{"formula": "O interstitial in amorphous In-Ga-Zn-O (In:Ga:Zn = 3:2:1)", "case": "site in which it sits as a peroxide ion with charge 0, the two O atoms having In neighbours at 2.28, 2.43, 2.49 Å and at 2.14, 2.20, 2.43 Å respectively", "xc": "HSE06 (relaxed in HSE06)", "remark": "a learned potential made the glass; not checked against measurements, and a related check on crystals missed; one site in one model; a lower form of another sort isn't counted", "effective correlation energy U [eV]": -0.66}
{"formula": "AlN (aluminium nitride)", "case": "P replacing Al (P_Al), total magnetic moment 1 μB for q = +1 and 0 μB for q = 0, metastable configuration at q = 0", "xc": "DD-r2SCAN", "remark": "one charge is never the lowest (negative U); one vibration describes it poorly; from an extrapolated curve; such barriers missed their lab check, and real ones can be far lower", "classical capture barrier from the configuration-coordinate curves (hole capture at charge 0) [eV]": 1.62}
{"formula": "bare α-Al2O3(0001)", "case": "ordered monolayer of the carboxylic acid C7H5F9O2 (R-COOH → RCOO* + H*, R = 1H,1H,2H,2H-perfluorohexyl, H* on a surface anion), 3.41 molecules per nm², 2 per cell", "xc": "rev-vdW-DF2", "remark": "this kind of calculation missed its lab check; such tilts were far too large", "mean tilt of the tails from the surface normal [degrees]": 43}
{"formula": "a-InGaZnO (In:Ga:Zn = 3:1:1)", "case": "O atom (neighbours In at 2.20 Å (which has 6 O), In at 2.22 Å (6 O), In at 2.23 Å (5 O), In at 2.28 Å (5 O); 2.51 Å from the defect) at interstitial H (charge -1; as H on metal; nearest metals In at 1.9 Å, In at 1.9 Å, Ga at 3.2 Å, Ga at 3.3 Å and Ga at 3.3 Å)", "xc": "HSE06 on r2SCAN geometries", "remark": "such values missed their lab check; a learned potential made the glass; usually not the lowest form at this charge", "quadrupole coupling C_Q of ¹⁷O [MHz]": 2.09, "field-gradient asymmetry η": 0.59}
{"formula": "aqueous reaction Al(OH)₂(H₂O)-OSi(OH)₃ + H₃PO₄ (Al–O cleavage, Al silicate cluster model)", "case": "3 added explicit waters, c(etchant) = 1 mol/L, via initial addition of the new group to the metal", "xc": "r2SCAN-D4/SMD//B3LYP-D4", "remark": "this method missed its lab check; the change with temperature is unreliable; the metal has fewer neighbors than in many solids, so may react far more easily than its film; the metal may hold too few waters; ωB97M-V's barriers on metals are below measured ones; forms with a further bridge, which can be much lower, were left out", "log10 of the Eyring rate per bond in s⁻¹ (80 °C, 1 mol/L of etchant)": 6.3, "log10 of the Eyring rate per bond in s⁻¹ (160 °C, 1 mol/L of etchant)": 7.5}
{"formula": "amorphous In-Ga-Zn oxide (In:Ga:Zn = 2:1:2)", "case": "O atom (bonded to 3 In and 1 Zn; 3.51 Å from the defect) at an O vacancy holding two H (charge +2; as one H on metal and a hydroxyl; the missing O was bonded to 3 In and 1 Zn; nearest metals Zn at 1.9 Å, In at 2.1 Å, In at 2.2 Å, Ga at 3.7 Å and In at 3.8 Å)", "xc": "r2SCAN meta-GGA", "remark": "not checked against measurements; a learned potential made the glass; without the cell's charged background, about 0.2 eV higher per unit of positive charge; with the core hole its sign may differ", "initial-state O 1s binding-energy shift (relative to its element's mean in the defect-free film) [eV]": 0.18, "initial-state O 1s binding-energy shift (relative to the same atom without the defect) [eV]": 0.09}
{"formula": "zinc-blende GaP", "sg": "F-43m", "case": "Os on Ga's site, charge 0, spin 1/2, about C3v symmetry, nucleus: P with 4 Ga at 2.36 Å, 5.88 Å from the atom with the most spin, mean of 3 alike", "xc": "PBEsol on HSE06 geometries", "remark": "the isotropic part lacks core polarization; in a test radical the isotropic part was over 25% off the all-electron value", "isotropic ³¹P hyperfine coupling a [MHz]": 54.5, "axial ³¹P hyperfine coupling b (A∥ = a + 2b) [MHz]": 3.86}
{"formula": "protonolysis reaction ReCl₅ + (CH₃)₂NNH₂ → Re(CH₃N(CH₃)NH)Cl₄ + HCl in the gas phase", "xc": "ωB97M-V//ωB97X-D3(BJ)", "Eckart tunneling factor at the highest transition state (100 °C)": 1, "Eckart tunneling factor at the highest transition state (200 °C)": 1, "Eckart tunneling factor at the highest transition state (300 °C)": 1, "Eckart tunneling factor at the highest transition state (400 °C)": 1}